Formula & System & Theory & Remark & Platinum-fluorine distance in the transition-state geometry, for the bond that forms [angstrom] & r(Pt-F) at the TS, bond broken [angstrom] & Lower bound on the imaginary frequency of the transition state [cm-1] \\
\hline
Pt(111) bearing 0.9 terrace F per nm² & etch step *PtF + *F → PtF2(g) (the Pt is an adatom, and takes F from the terrace), cell area 1.07 nm² & r²SCAN+rVV10 & its electronic state is in doubt & 2.00 & 2.71 & 40 \\